NiFe [C2/m, #12]
functional: DFT (r2SCAN)
interband part of Im ε(ω) at a photon energy of 0.5 eV: 35
interband part of Im ε(ω) at a photon energy of 0.75 eV: 29
interband part of Im ε(ω) at a photon energy of 1 eV: 23
interband part of Im ε(ω) at a photon energy of 1.25 eV: 21
interband part of Im ε(ω) at a photon energy of 1.5 eV: 26
interband part of Im ε(ω) at a photon energy of 2 eV: 24

PdRhCo4 [F-43m, #216]
functional: DFT (r2SCAN)
interband part of Im ε(ω) at a photon energy of 3 eV: 20
interband part of Im ε(ω) at a photon energy of 5 eV: 5.4

Al4ZrY [F-43m, #216]
functional: DFT (r2SCAN)
interband part of Im ε(ω) at a photon energy of 0.5 eV: 41
interband part of Im ε(ω) at a photon energy of 0.75 eV: 32
interband part of Im ε(ω) at a photon energy of 1 eV: 28
interband part of Im ε(ω) at a photon energy of 1.25 eV: 31
interband part of Im ε(ω) at a photon energy of 1.5 eV: 34
interband part of Im ε(ω) at a photon energy of 2 eV: 36

AgAu6Ga [Amm2]
functional: DFT (r2SCAN)
interband part of Im ε(ω) at a photon energy of 3 eV: 7.0
interband part of Im ε(ω) at a photon energy of 5 eV: 4.8

Hf3Ni4P4 [Immm]
functional: DFT (r2SCAN)
interband part of Im ε(ω) at a photon energy of 0.5 eV: 58
interband part of Im ε(ω) at a photon energy of 0.75 eV: 46
interband part of Im ε(ω) at a photon energy of 1 eV: 32
interband part of Im ε(ω) at a photon energy of 1.25 eV: 24
interband part of Im ε(ω) at a photon energy of 1.5 eV: 22
interband part of Im ε(ω) at a photon energy of 2 eV: 16

Sc2Ru3Ga [R-3m]
functional: DFT (r2SCAN)
interband part of Im ε(ω) at a photon energy of 0.5 eV: 93
interband part of Im ε(ω) at a photon energy of 0.75 eV: 72
interband part of Im ε(ω) at a photon energy of 1 eV: 45
interband part of Im ε(ω) at a photon energy of 1.25 eV: 39
interband part of Im ε(ω) at a photon energy of 1.5 eV: 35
interband part of Im ε(ω) at a photon energy of 2 eV: 25

Sn2ZnAu [R3m, #160]
functional: DFT (r2SCAN)
interband part of Im ε(ω) at a photon energy of 0.5 eV: 62
interband part of Im ε(ω) at a photon energy of 0.75 eV: 29
interband part of Im ε(ω) at a photon energy of 1 eV: 36
interband part of Im ε(ω) at a photon energy of 1.25 eV: 38
interband part of Im ε(ω) at a photon energy of 1.5 eV: 26
interband part of Im ε(ω) at a photon energy of 2 eV: 26

InNi6Mn [P4/mmm, #123]
functional: DFT (r2SCAN)
interband part of Im ε(ω) at a photon energy of 0.5 eV: 40
interband part of Im ε(ω) at a photon energy of 0.75 eV: 43
interband part of Im ε(ω) at a photon energy of 1 eV: 34
interband part of Im ε(ω) at a photon energy of 1.25 eV: 31
interband part of Im ε(ω) at a photon energy of 1.5 eV: 26
interband part of Im ε(ω) at a photon energy of 2 eV: 26